When Ti on Hf's site next to interstitial H in HfO2 (space group Pca21) (charge 0, spin 1/2, about C1 symmetry, nucleus: Hf with 7 O at 2.04 to 2.23 Å, 3.32 Å from the atom with the most spin) is calculated with r2SCAN on HSE06 geometries (remark: hardly checked against measurements for such a metal; the electron may be partly the host's own; the isotropic part lacks core polarization), the isotropic hyperfine coupling constant of ¹⁷⁷Hf is 7.38 MHz and the ¹⁷⁷Hf dipolar HFC A_dip (A∥ = A_iso + 2A_dip) is -0.19 MHz.

We ran DD-r2SCAN on a substitutional Ge impurity at the Al site adjacent to a substitutional Zr impurity at the Al site in α-Al2O3 (lowest-energy configuration for each charge state) (remark: the supercell may bias an open shell's anisotropy; not checked against measurements) and found that its lowest principal elastic dipole moment at charge -1 and E_F = E_v (positive sign: defect expands the lattice) is 20.6 eV, its middle of the three eigenvalues of the elastic dipole P, charge state q = -1, Fermi level pinned at the VBM, P > 0 for expansion is 51.5 eV and its elastic dipole tensor, max. principal value (q = -1, E_F at VBM, > 0 for expansion) is 51.5 eV.